DFT results

crystal & symmetry & system & theory & remark & result \\
\hline
amorphous In-Ga oxide (In:Ga = 2:1) & - & Ga atom (bonded to 4 O; 2.62 Å from the defect) at interstitial H (charge +1; as a hydroxyl; nearest metals In at 2.5 Å, In at 2.6 Å, Ga at 2.6 Å, In at 2.6 Å and In at 2.7 Å) & HSE06 on r2SCAN geometries & such values missed their lab check; a learned potential made the glass & ⁷¹Ga quadrupole coupling C_Q (eQV_zz/h) 38.5 MHz \\
an adlayer of atomic I on Si-terminated ZrSi2(021) (axes c < a < b) & - & 0.92 nm² cell & RPBE//rev-vdW-DF2 & not checked against measurements & adsorbate formation energy averaged over the layer, 1.1 nm⁻², with the chemical potential set by I2(g) -1.42 eV; adsorbate formation energy averaged over the layer, 2.2 nm⁻², with the chemical potential set by I2(g) -1.37 eV; adsorbate formation energy averaged over the layer, 3.3 nm⁻², with the chemical potential set by I2(g) -1.22 eV; adsorbate formation energy averaged over the layer, 4.4 nm⁻², with the chemical potential set by I2(g) -1.12 eV; adsorbate formation energy averaged over the layer, 5.5 nm⁻², with the chemical potential set by I2(g) -1.04 eV; adsorbate formation energy averaged over the layer, 6.6 nm⁻², with the chemical potential set by I2(g) -0.92 eV \\
bare W(110) slab & - & reaction Hf(NMe2)4 → C8H23HfN4* + H* (by C-H scission; Hf(NMe2)4 = tetrakis(dimethylamido)hafnium) at a full inhibitor layer of 1-hexyne (bound by BuCCH → C6H9* + ½ H2; 5.4 per nm²), less one molecule per cell,, 1.48 nm² cell, gas at 10 Pa & transition-state theory on rev-vdW-DF2//r2SCAN+rVV10 & not checked against measurements; a product has no bond to the surface, and might desorb; with estimated vibrations & log10 of the back-reaction rate constant in s⁻¹ at 250 °C 3.8 \\
tetragonal MoSi2 & I4/mmm, tetragonal & C11b structure, in compression along [100], other stresses relaxed & DFT (r2SCAN) & - & true compressive stress at 0.8% compression 3.13 GPa; true compressive stress at 2% compression 7.91 GPa; true compressive stress at 4% compression 16.2 GPa; true compressive stress at 6% compression 25.1 GPa; true compressive stress at 8% compression 34.3 GPa; true compressive stress at 10% compression 42.7 GPa \\
gas-phase reaction MoO2F2 + NH3 → MoO2F(NH2) + HF & - & - & PBE0-D3(BJ) & not checked against measurements; the saddle lies below the separated products; the barrier from the reactants' complex may be much higher & ΔH‡ (298 K), one step, relative to separated reactants 35.6 kJ/mol; activation entropy at 298 K and 1 bar for a single step, relative to separated reactants -145 J/(mol K) \\
one iridium atom on free-standing monolayer 1H-WS2 with one tungsten vacancy & - & - & HSE06+rVV10 on r2SCAN+rVV10 geometries & the same calculation in r2SCAN+rVV10 missed its lab check; a lower path may be missing & relative energy of the permeation transition state (reference: isolated atom) -10.32 eV; energy at the top of the pass-through path measured from the adatom state on the pristine monolayer -7.63 eV \\
otherwise Cl-passivated Si(001)-2×1 surface & - & reaction GeH2(g) → GeH2* (addition to dangling bonds; the Ge atom bridges the two sites) at the two atoms of one dimer (bare Ge and bare Ge), 2.36 nm² cell & r2SCAN+rVV10 & - & newly formed Ge–Ge bond length in the product (shorter of two) 2.41 Å; final-state Ge–Ge bond length for the longer of the two newly formed bonds 2.41 Å \\
Si(100)-(2×1), with one F on each dimer atom & - & O atom (in CO; bonded to C) of reacted CO (inserted into a surface Si-Si bond), coverage 0.85 per nm² & PBEsol ΔSCF on r2SCAN+rVV10 geometries & other products may be lower; less sure, as electrons probably drifted into a level that the hole pulls down & O 1s XPS binding energy referred to the vacuum level of the surface before adsorption and calibrated to a single measured peak 536.99 eV \\
wurtzite Al0.86Sc0.14N(0001) film sandwiched between two Pt(111) electrodes under short-circuit boundary conditions & - & 8 cation planes thick, ordered alloy with zigzag chains of the rarer cation, fcc Pt strained to fit the film, abrupt single-domain model & TASK on r2SCAN+rVV10 geometries & the same calculation in r2SCAN+rVV10 missed its lab check; includes any change in the interface's bonding & electron barrier with polarization pointing away from the electrode minus that with it pointing toward the electrode -0.25 eV \\
cubic GaP & F-43m, cubic & Sn_Ga at the Ga core of the Lomer edge dislocation, Burgers vector 1/2⟨110⟩, line along ⟨110⟩, glide plane (001), core structure: 5/7 ring, one defect per 15.4 Å of line & DFT (r2SCAN) & the crystal between the cell's cores is strongly sheared & shortest bond length of Sn at the dislocation core in the +1 charge state 2.47 Å; q_Löwdin(Sn) at the dislocation core, defect charge q = +1 0.45 e; distance from the dislocation core center to the most stable site, q = +1 2.1 Å; excess Voronoi volume, in the undecorated dislocation core, of the lowest-energy site for defect charge +1 3.7 % \\
amorphous InGaZnO4 (cooled at 270 K/ps) & - & O atom (bonded to 1 In, 1 Ga and 1 Zn at 1.85 to 2.03 Å), defect-free, quenched sample 1 & r2SCAN with semicore states & such values missed their lab check; a learned potential made the glass & nuclear quadrupole coupling constant C_Q of ¹⁷O 4.25 MHz \\
wurtzite ZnO & P63mc, hexagonal & copper incorporated on the zinc sublattice next to a vacant zinc site (Cu_Zn–Va_Zn), charge -1, spin 1, about Cs symmetry, nucleus: Zn with 4 O at 1.96 to 2.01 Å, 3.28 Å from the atom with the most spin, mean of 2 alike & PBEsol on HSE06 geometries & - & quadrupole coupling constant of ⁶⁷Zn 5.50 MHz; net unpaired spin inside the atomic Voronoi polyhedron 0.005 electrons \\
amorphous ZrO2 between TiN(001) electrodes & - & model's 34 O atoms bonded to four Zr in the amorphous ZrO2 in a stack & PBEsol on r2SCAN geometries & atoms' shifts narrowly missed their lab check; one small model of the interface; the stack has a lower, rebuilt form; the shift's zero is unsure by a few tenths of an eV & avg. initial-state O 1s BE shift vs. the mean BE in a-ZrO2, 3–5.5 Å from the metal 0.21 eV; lowest oxygen 1s core-level binding-energy shift (initial state) from the average over the amorphous ZrO2 region 3 to 5.5 Å from the metal -0.19 eV; maximum initial-state O 1s core-level shift relative to the mean line in amorphous ZrO2 3 to 5.5 Å from the metal 0.72 eV \\
amorphous HfO2 with 6.7×10¹⁴ OH/cm² & - & reaction O-[C3H9Si]* + Ru(EtCp)2 → O-Ru(EtCp)* + [C3H9Si]EtCp (Ru(EtCp)2 = bis(ethylcyclopentadienyl)ruthenium) at a full inhibitor layer of (dimethylamino)trimethylsilane (bound by SiMe3(NMe2) + H* → SiC3H9* + C2H7N; 2.5 per nm²), less one molecule per cell,, 1.19 nm² cell & rev-vdW-DF2//r2SCAN+rVV10 & not checked against measurements; one patch of a glass that a learned potential made & reaction energy from the separated reactants to the adsorbed products 2.87 eV; reaction energy including product desorption, relative to the separated reactants 3.18 eV \\
CH3CCH* → CH3CC* + H* on Mo(111) & - & - & r2SCAN+rVV10//rev-vdW-DF2 & the same calculation in rev-vdW-DF2 missed its lab check & activation energy from the adsorbed reactant 0.56 eV; ETS − E(gas-phase reactant) -2.94 eV \\
O2 molecule at an interstitial site in amorphous InGaZnO with an In:Ga:Zn ratio of 2:1:2 & - & mean over sites beside voids & HISS & a learned potential made the glass; not checked against measurements, and a related check on crystals missed & defect correlation energy U_eff 0.31 eV \\
single molybdenum adatom at an A-type step, with its square microfacet, on Rh(111) & - & - & DFT-PBEsol & the adatom is metastable, as it's lower once it enters or rearranges the surface & adatom energy at the step bottom relative to the terrace -1.213 eV \\
vacancy-compensated Zn-doped Pca2₁ ZrO2, Zn on 3.12% of cation sites and vacancies on 1.56% of O sites & - & (111) film at +2% biaxial strain, one quasi-random Zr31ZnO63 cell & r2SCAN+rVV10 & - & volume/cation 34.70 Å3; mean anion polar displacement (fluorite reference) 0.243 Å; mean biaxial stress (tension positive) 6.2 GPa \\
hexafluoroacetylacetone (enol) adsorbed on bare bixbyite Y2O3(111) & - & coverage 0.52 per nm², reacted: split into C5HO2F6 (on Y) and H (on O), 1 O-H bond opened & r2SCAN+rVV10 & not checked against measurements; other products may be lower & ΔE_ads, reactive, from the gas phase (exothermic < 0) -3.97 eV \\
β-Si3N4(0001) with 6.0 OH and 6.0 NH per nm² & - & reaction Mo(C6H6)2 → Mo(C6H6)* + C6H6, 1.50 nm² cell, gas at 10 Pa & transition-state theory on r2SCAN+rVV10 & this method missed its lab check on sticking probabilities; a lower path may exist; an upper limit; from a constrained structure, not a true saddle; the slab has a lower form; with estimated vibrations & log10(ν / s⁻¹) of the reaction out of the adsorbed state at 250 °C 12.6; log10[k(250 °C)/s⁻¹] for the adsorbed precursor state reacting -15.3 \\
Cu native-oxide surrogate, Cu2O(100) with 5.6 bridging OH per square nanometer & - & inhibitor layer of butylphosphonic acid (bound by BuPO3H2 + OH* → PC4H10O3* + H2O), 1.43 nm² cell & HSE06-D3(BJ)//r2SCAN+rVV10 & r2SCAN+rVV10 missed its lab check on layers' densities and losses & saturation density of molecules, until sites are exhausted or further molecules bind over 1.0 eV more weakly than the first 5.6 molecules per nm² \\
O vacancy that has trapped two H in amorphous In–Ga–Zn oxide of composition In:Ga:Zn = 1:1:4 & - & mean over sites & HISS & a learned potential made the glass; not checked against measurements & ΔE_fill per H from H2 gas, empty vacancy q = 0, filled vacancy q = 0, EF at CBM (negative = energetically favourable) -0.08 eV; ΔE_fill per H from H2 gas, empty vacancy q = +2, filled vacancy q = 0, EF at CBM (negative = energetically favourable) -0.57 eV \\
interstitial H near SiO2-covered polar faces of GaN & - & 2.4 Å into the amorphous SiO2 from interface 2, the N face, (000-1), of GaN against SiO2, bonded to 1 O at charge +1, bonded to 1 Ga at charge -1 & TASK & one site in one model; its depth differs with its charge; the same calculation in HSE06 missed its lab check & defect transition level (+1/-1) above EV of GaN 2.47 eV \\
single Mo interstitial in silicon-rich amorphous SiN:H with 13% H content & - & Fermi level at mid-gap & r2SCAN+rVV10 on r2SCAN geometries & not checked against measurements; the glass is a bond-switching model; no lower charge was tried & stable charge state q 0.00 e \\
neutral Mn atom interacting with a neutral Au atom in vacuum & - & lowest electronic state found, head-on collision, by centre-of-mass energy & scalar-relativistic Hartree-Fock & not checked against measurements & closest-approach distance at 1000 eV 0.650 Å; closest-approach distance at 3000 eV 0.4702 Å \\
a-InZnO (In:Zn = 1:2) & - & O atom (bonded to 3 In and 1 Zn at 1.97 to 2.40 Å), defect-free, quenched sample 1 & LAK on r2SCAN geometries & such values missed their lab check; a learned potential made the glass & nuclear quadrupole coupling constant C_Q of ¹⁷O 2.67 MHz \\
neutral Si atom interacting with a neutral Ar atom in vacuum & - & lowest electronic state found, positive if the Ar end is positive & scalar-relativistic r2SCAN & - & electric dipole moment μ(r = 2.8 Å) 1.08 D \\
amorphous In-Ga oxide (In:Ga = 1:1) & - & O atom (neighbours Ga at 1.87 Å (which has 4 O), In at 2.12 Å (5 O), In at 2.13 Å (4 O); 2.33 Å from the defect) at an O vacancy (charge +1; the missing O was bonded to 2 In and 1 Ga; nearest metals Ga at 1.7 Å, In at 1.9 Å, In at 2.7 Å, Ga at 3.1 Å and Ga at 3.2 Å) & LAK on r2SCAN geometries & not checked against measurements; a learned potential made the glass; this form is never the stable one in HSE06 & isotropic hyperfine interaction constant of the ¹⁷O nucleus -48.3 MHz; ¹⁷O hyperfine coupling Axx (smallest-magnitude principal value) -36.5 MHz; intermediate-magnitude principal value of the ¹⁷O hyperfine tensor -36.8 MHz; largest-magnitude principal component of the oxygen-17 hyperfine interaction -71.4 MHz \\
gaseous SnMeBr & - & name: bromo(methyl)tin & ωB97M-V without VV10//ωB97X-D3(BJ) & not checked against measurements & mean static electronic polarizability volume α′ 12.0 Å3 \\
Zr(NEtMe)4 adsorbed on bare α-quartz SiO2(0001), closed by siloxane bridges & - & coverage 0.70 per nm², intact & r2SCAN+rVV10 in VASP & not checked against measurements & adsorption energy (negative if bound) -0.78 eV \\
perovskite SrTiO3 with 4 Sr replaced by Ba in a supercell of 8 formula units & - & one quasi-random cell, stress-free, space group Cc, pseudocubic axes a ≤ b ≤ c & PBEsol on r2SCAN+rVV10 geometries & not checked against measurements & ⟨Z*aa⟩ of Sr 2.58 e; site-averaged b-axis Born effective charge of strontium 2.58 e; average c-axis Born charge of strontium 2.59 e; ⟨Z*aa⟩ of Ba 2.76 e; site-averaged b-axis Born effective charge of barium 2.76 e; average c-axis Born charge of barium 2.79 e \\
the gas-phase reaction MoO2Br2 + Si(CH3)(OSiH3)3 → MoO2(CH3)Br + SiBr(OSiH3)3 & - & second reactant: a molecular model of a methyl; surface modeled: a low-k organosilicate & PW6B95-D3(BJ)//ωB97X-D3(BJ) & not checked against measurements & enthalpy of reaction at 298 K 46.5 kJ/mol \\